{"formula": "amorphous InGaZnO4 of low density (4.75 g/cm³)", "case": "O atom (neighbours Ga at 1.88 Å (which has 4 O), In at 2.03 Å (5 O), In at 2.11 Å (3 O); 3.15 Å from the defect) at an O vacancy (charge 0; the missing O was bonded to 1 In and 2 Ga; nearest metals In at 1.6 Å, Ga at 1.6 Å, Ga at 2.5 Å, Ga at 3.3 Å and Ga at 3.6 Å), 1 eV broadening, energy scale calibrated to ZnO's measured peak", "xc": "LAK with a full core hole on r2SCAN geometries", "remark": "such values missed their lab check; a learned potential made the glass; includes a lasting rearrangement of the glass", "onset energy of the oxygen K-edge NEXAFS spectrum at the 0.25 Mb level [eV]": 531.31, "centroid energy of the O K-edge absorption spectrum between 528 and 548 eV [eV]": 538.50, "energy of the 1st of 4 peaks in the oxygen K-edge X-ray absorption spectrum [eV]": 533.6, "O K-edge photoabsorption peak location (no. 2 of 4) [eV]": 536.6, "energy of the 3rd of 4 absorption maxima at the oxygen K edge [eV]": 541.5, "location of the 4th of 4 maxima in the O K-edge absorption cross-section [eV]": 544.2}